layer of adsorbed NH on aluminum-terminated NiAl (100), A = 1.0 nm² / RPBE//rev-vdW-DF2 (remark: not checked against measurements; the surface itself rearranges) / average formation energy per adsorbate at a coverage of 6.0 nm⁻², relative to gas-phase NH₃ and H₂: -0.87 eV / average formation energy per adsorbate at a coverage of 8.0 nm⁻², relative to gas-phase NH₃ and H₂: -0.77 eV / average formation energy per adsorbate at a coverage of 12.1 nm⁻², relative to gas-phase NH₃ and H₂: -0.63 eV
C5H5 overlayer on Si-terminated Mo₅Si₃(110), A = 1.01 nm² / optB88-vdW//rev-vdW-DF2 (remark: not checked against measurements; at best metastable in rev-vdW-DF2) / average formation energy per adsorbate at a coverage of 6.0 nm⁻², relative to gas-phase CH₄ and H₂: 6.03 eV
adsorbed atomic hafnium on Hf/N-terminated HfN(100), A = 1.03 nm² / r2SCAN+rVV10//rev-vdW-DF2 (remark: not checked against measurements; the program warned about an electronic state) / average formation energy per adsorbed species at 1.0 per square nanometre, referred to solid hafnium: 2.28 eV
(CH₃)₃CN on Si-terminated t-MoSi₂(112), A = 1.65 nm² / RPBE//rev-vdW-DF2 (remark: not checked against measurements) / coverage-dependent average formation energy per adsorbate, θ = 0.6 nm⁻², relative to CH₄, NH₃ and H₂ in the gas phase: 3.60 eV / coverage-dependent average formation energy per adsorbate, θ = 1.2 nm⁻², relative to CH₄, NH₃ and H₂ in the gas phase: 3.64 eV / coverage-dependent average formation energy per adsorbate, θ = 1.8 nm⁻², relative to CH₄, NH₃ and H₂ in the gas phase: 3.74 eV / coverage-dependent average formation energy per adsorbate, θ = 2.4 nm⁻², relative to CH₄, NH₃ and H₂ in the gas phase: 3.80 eV / coverage-dependent average formation energy per adsorbate, θ = 3.0 nm⁻², relative to CH₄, NH₃ and H₂ in the gas phase: 4.20 eV / coverage-dependent average formation energy per adsorbate, θ = 3.6 nm⁻², relative to CH₄, NH₃ and H₂ in the gas phase: 4.53 eV
atomic oxygen overlayer on the Ni/Si-terminated (010) surface of NiSi (b < a < c setting), A = 1.16 nm² / optB88-vdW//rev-vdW-DF2 (remark: not checked against measurements; the surface itself rearranges) / average formation energy per adsorbate at a coverage of 6.9 nm⁻², relative to gas-phase O₂: -3.69 eV / average formation energy per adsorbate at a coverage of 10.4 nm⁻², relative to gas-phase O₂: -3.65 eV / average formation energy per adsorbate at a coverage of 11.3 nm⁻², relative to gas-phase O₂: -3.59 eV / average formation energy per adsorbate at a coverage of 12.1 nm⁻², relative to gas-phase O₂: -3.54 eV / average formation energy per adsorbate at a coverage of 13.9 nm⁻², relative to gas-phase O₂: -3.45 eV
surface-bound NH on the mixed Al/Sc-terminated (111) plane of Al₃Sc, A = 1.16 nm² / rev-vdW-DF2 (remark: not checked against measurements; the surface itself rearranges) / average formation energy per adsorbate at a coverage of 13.8 nm⁻², relative to gas-phase NH₃ and H₂: -1.04 eV
surface-bound HCOO on the (211) facet of rhodium, A = 1.07 nm² / rev-vdW-DF2 / coverage-dependent average formation energy per adsorbate, θ = 7.5 nm⁻², relative to H₂O, CH₄ and H₂ in the gas phase: 1.26 eV / coverage-dependent average formation energy per adsorbate, θ = 8.4 nm⁻², relative to H₂O, CH₄ and H₂ in the gas phase: 1.41 eV / coverage-dependent average formation energy per adsorbate, θ = 9.4 nm⁻², relative to H₂O, CH₄ and H₂ in the gas phase: 1.66 eV / coverage-dependent average formation energy per adsorbate, θ = 11.2 nm⁻², relative to H₂O, CH₄ and H₂ in the gas phase: 2.01 eV
Al adlayer on the Ir(211) surface, A = 1.09 nm² / RPBE//rev-vdW-DF2 (remark: not checked against measurements) / average formation energy per adsorbed species at 16.4 per square nanometre, referred to solid aluminum: -0.96 eV
SiH₃ overlayer on ZrSi₂(021) (Si termination, c < a < b), A = 0.92 nm² / RPBE//rev-vdW-DF2 (remark: not checked against measurements; at best metastable in rev-vdW-DF2) / average formation energy per adsorbate at a coverage of 8.7 nm⁻², relative to gas-phase SiH₄ and H₂: 0.34 eV / average formation energy per adsorbate at a coverage of 9.8 nm⁻², relative to gas-phase SiH₄ and H₂: 0.55 eV
layer of adsorbed SiF on silicon-terminated TaSi₂ (10-12), A = 1.53 nm² / r2SCAN+rVV10//rev-vdW-DF2 (remark: not checked against measurements; the surface itself rearranges; at best metastable in rev-vdW-DF2) / coverage-dependent average formation energy per adsorbate, θ = 12.4 nm⁻², relative to HF, SiH₄ and H₂ in the gas phase: -1.28 eV
surface-bound CHC on the mixed Al/Ir-terminated (110) plane of IrAl, A = 1.02 nm² / RPBE//rev-vdW-DF2 (remark: not checked against measurements) / average formation energy per adsorbate at a coverage of 6.8 nm⁻², relative to gas-phase CH₄ and H₂: 4.04 eV / average formation energy per adsorbate at a coverage of 7.8 nm⁻², relative to gas-phase CH₄ and H₂: 4.15 eV / average formation energy per adsorbate at a coverage of 8.8 nm⁻², relative to gas-phase CH₄ and H₂: 4.33 eV / average formation energy per adsorbate at a coverage of 9.8 nm⁻², relative to gas-phase CH₄ and H₂: 4.50 eV
atomic Cl overlayer on Si-terminated IrSi(011), with axes b < a < c, A = 1.57 nm² / r2SCAN+rVV10//rev-vdW-DF2 (remark: not checked against measurements) / average formation energy per adsorbate at a coverage of 10.2 nm⁻², relative to gas-phase Cl₂: -1.93 eV
ethylcyclopentadienyl adsorbates on ruthenium (10-11), A = 0.93 nm² / RPBE//rev-vdW-DF2 (remark: not checked against measurements; a forced packing, past saturation) / average formation energy per adsorbate at a coverage of 4.3 nm⁻², relative to gas-phase CH₄ and H₂: 8.67 eV
surface-bound Al(CH₃) on the (0001) facet of cobalt, A = 0.85 nm² / rev-vdW-DF2 (remark: not checked against measurements; at best metastable in rev-vdW-DF2; a forced packing, past saturation) / ΔE_f per adsorbate at 11.8 nm^-2 vs. Al(s), CH₄(g), H₂(g), mean: 0.07 eV
C5H5 overlayer on Al-terminated Al₃Ti(110), A = 1.4 nm² / optB88-vdW//rev-vdW-DF2 (remark: not checked against measurements; the surface itself rearranges; a forced packing, past saturation) / average formation energy per adsorbate at a coverage of 6.4 nm⁻², relative to gas-phase CH₄ and H₂: 6.49 eV
surface-bound NH₂ on the (111) facet of nickel, A = 0.85 nm² / RPBE//rev-vdW-DF2 (remark: not checked against measurements; lies above a mixture of thinner and denser layers in rev-vdW-DF2) / average formation energy per adsorbate at a coverage of 10.6 nm⁻², relative to gas-phase NH₃ and H₂: 0.59 eV
surface-bound Al(CH₃) on the mixed Al/Co-terminated (110) plane of CoAl, A = 0.91 nm² / rev-vdW-DF2 (remark: not checked against measurements) / ΔE_f per adsorbate at 1.1 nm^-2 vs. Al(s), CH₄(g), H₂(g), mean: -0.93 eV / ΔE_f per adsorbate at 2.2 nm^-2 vs. Al(s), CH₄(g), H₂(g), mean: -0.98 eV / ΔE_f per adsorbate at 3.3 nm^-2 vs. Al(s), CH₄(g), H₂(g), mean: -0.99 eV / ΔE_f per adsorbate at 4.4 nm^-2 vs. Al(s), CH₄(g), H₂(g), mean: -1.02 eV / ΔE_f per adsorbate at 6.6 nm^-2 vs. Al(s), CH₄(g), H₂(g), mean: -0.99 eV / ΔE_f per adsorbate at 7.7 nm^-2 vs. Al(s), CH₄(g), H₂(g), mean: -0.89 eV
surface-bound SiH on the (111) facet of platinum, A = 1.29 nm² / optB88-vdW//rev-vdW-DF2 (remark: the surface itself rearranges; at best metastable in rev-vdW-DF2; may be far too high, as forms that rebuild the surface were set aside) / average formation energy per adsorbate at a coverage of 9.3 nm⁻², relative to gas-phase SiH₄ and H₂: -1.54 eV / average formation energy per adsorbate at a coverage of 10.1 nm⁻², relative to gas-phase SiH₄ and H₂: -1.39 eV
layer of adsorbed SiF on silicon-terminated NbSi₂ (10-12), A = 1.53 nm² / RPBE//rev-vdW-DF2 (remark: not checked against measurements; the surface itself rearranges) / coverage-dependent average formation energy per adsorbate, θ = 5.9 nm⁻², relative to HF, SiH₄ and H₂ in the gas phase: -1.24 eV
δ-Ni₂Si(100) (axes b < a < c), Ni-terminated, with an atomic Cl adlayer, A = 1.05 nm² / rev-vdW-DF2 (remark: not checked against measurements; the surface itself rearranges) / average formation energy per adsorbate at a coverage of 9.6 nm⁻², relative to gas-phase Cl₂: -1.60 eV
cyclopentadienyl adsorbates on the N/Ti-terminated TiN(100) surface, A = 1.34 nm² / r2SCAN+rVV10//rev-vdW-DF2 (remark: not checked against measurements) / average formation energy per adsorbate at a coverage of 0.7 nm⁻², relative to gas-phase CH₄ and H₂: 5.29 eV / average formation energy per adsorbate at a coverage of 1.5 nm⁻², relative to gas-phase CH₄ and H₂: 5.28 eV / average formation energy per adsorbate at a coverage of 2.2 nm⁻², relative to gas-phase CH₄ and H₂: 5.27 eV / average formation energy per adsorbate at a coverage of 3.0 nm⁻², relative to gas-phase CH₄ and H₂: 5.37 eV / average formation energy per adsorbate at a coverage of 3.7 nm⁻², relative to gas-phase CH₄ and H₂: 5.85 eV / average formation energy per adsorbate at a coverage of 4.5 nm⁻², relative to gas-phase CH₄ and H₂: 6.27 eV
Cl adlayer on the mixed Al/Rh-terminated RhAl(110) surface, A = 1.01 nm² / RPBE//rev-vdW-DF2 (remark: not checked against measurements; at best metastable in rev-vdW-DF2) / average formation energy per adsorbate at a coverage of 10.9 nm⁻², relative to gas-phase Cl₂: -0.96 eV
atomic bromine on Al-terminated gamma-TiAl(110), A = 1.37 nm² / RPBE//rev-vdW-DF2 (remark: not checked against measurements; the surface itself rearranges) / average formation energy per adsorbate at a coverage of 4.4 nm⁻², relative to gas-phase Br₂: -1.57 eV / average formation energy per adsorbate at a coverage of 5.8 nm⁻², relative to gas-phase Br₂: -1.55 eV / average formation energy per adsorbate at a coverage of 7.3 nm⁻², relative to gas-phase Br₂: -1.50 eV
an adlayer of acac on Al-terminated RuAl(100), 1.07 nm² cell, acac: acetylacetonate / rev-vdW-DF2 (remark: not checked against measurements; at best metastable in rev-vdW-DF2) / coverage-dependent average formation energy per adsorbate, θ = 4.7 nm⁻², relative to CH₄, H₂O and H₂ in the gas phase: 3.80 eV
an adlayer of Cp on Al-terminated θ-CuAl2(001), 1.83 nm² cell / optB88-vdW//rev-vdW-DF2 (remark: not checked against measurements; the surface itself rearranges) / average formation energy per adsorbate at a coverage of 4.4 nm⁻², relative to gas-phase CH₄ and H₂: 5.37 eV / average formation energy per adsorbate at a coverage of 4.9 nm⁻², relative to gas-phase CH₄ and H₂: 5.57 eV / average formation energy per adsorbate at a coverage of 5.5 nm⁻², relative to gas-phase CH₄ and H₂: 5.84 eV
adsorption layer of SiCl on the (021) facet of TiSi₂ (C49 phase, silicon termination, cell edges a < c < b), A = 1.36 nm² / rev-vdW-DF2 (remark: not checked against measurements; the surface itself rearranges) / coverage-dependent average formation energy per adsorbate, θ = 5.2 nm⁻², relative to SiH₄, HCl and H₂ in the gas phase: -1.36 eV / coverage-dependent average formation energy per adsorbate, θ = 8.1 nm⁻², relative to SiH₄, HCl and H₂ in the gas phase: -1.24 eV
an adlayer of Cp on N-terminated ε-TaN(10-11), 1.96 nm² cell / optB88-vdW//rev-vdW-DF2 (remark: not checked against measurements; a forced packing, past saturation) / average formation energy per adsorbate at a coverage of 4.1 nm⁻², relative to gas-phase CH₄ and H₂: 4.54 eV
O adlayer on the Cu(111) surface, A = 0.9 nm² / RPBE//rev-vdW-DF2 (remark: the surface itself rearranges; may be far too high, as forms that rebuild the surface were set aside) / average formation energy per adsorbate at a coverage of 12.2 nm⁻², relative to gas-phase O₂: -0.60 eV
I adlayer on the mixed Co/Si-terminated CoSi(100) surface, A = 1.17 nm² / optB88-vdW//rev-vdW-DF2 (remark: not checked against measurements) / average formation energy per adsorbate at a coverage of 6.0 nm⁻², relative to gas-phase I2: -1.43 eV / average formation energy per adsorbate at a coverage of 6.8 nm⁻², relative to gas-phase I2: -1.28 eV / average formation energy per adsorbate at a coverage of 8.5 nm⁻², relative to gas-phase I2: -1.04 eV
adlayer of acac on Si-terminated NiSi2(111), 1.15 nm² cell, acac: acetylacetonate / optB88-vdW//rev-vdW-DF2 (remark: not checked against measurements) / coverage-dependent average formation energy per adsorbate, θ = 0.9 nm⁻², relative to CH₄, H₂O and H₂ in the gas phase: 3.78 eV / coverage-dependent average formation energy per adsorbate, θ = 1.7 nm⁻², relative to CH₄, H₂O and H₂ in the gas phase: 3.79 eV / coverage-dependent average formation energy per adsorbate, θ = 2.6 nm⁻², relative to CH₄, H₂O and H₂ in the gas phase: 3.93 eV / coverage-dependent average formation energy per adsorbate, θ = 3.5 nm⁻², relative to CH₄, H₂O and H₂ in the gas phase: 4.06 eV / coverage-dependent average formation energy per adsorbate, θ = 4.3 nm⁻², relative to CH₄, H₂O and H₂ in the gas phase: 4.12 eV / coverage-dependent average formation energy per adsorbate, θ = 5.2 nm⁻², relative to CH₄, H₂O and H₂ in the gas phase: 4.30 eV
CN adlayer on the Si-terminated HfSi(210) surface (b < c < a), A = 1.07 nm² / r2SCAN+rVV10//rev-vdW-DF2 (remark: not checked against measurements) / coverage-dependent average formation energy per adsorbate, θ = 0.9 nm⁻², relative to CH₄, NH₃ and H₂ in the gas phase: 2.16 eV / coverage-dependent average formation energy per adsorbate, θ = 1.9 nm⁻², relative to CH₄, NH₃ and H₂ in the gas phase: 2.28 eV / coverage-dependent average formation energy per adsorbate, θ = 3.7 nm⁻², relative to CH₄, NH₃ and H₂ in the gas phase: 2.34 eV / coverage-dependent average formation energy per adsorbate, θ = 5.6 nm⁻², relative to CH₄, NH₃ and H₂ in the gas phase: 2.47 eV / coverage-dependent average formation energy per adsorbate, θ = 13.1 nm⁻², relative to CH₄, NH₃ and H₂ in the gas phase: 3.59 eV
layer of adsorbed (CH₃)₃CN on silicon-terminated Mo₃Si (110), A = 1.35 nm² / rev-vdW-DF2 (remark: not checked against measurements; the surface itself rearranges; a forced packing, past saturation; may be far too high, as forms that rebuild the surface were set aside) / coverage-dependent average formation energy per adsorbate, θ = 5.9 nm⁻², relative to CH₄, NH₃ and H₂ in the gas phase: 4.46 eV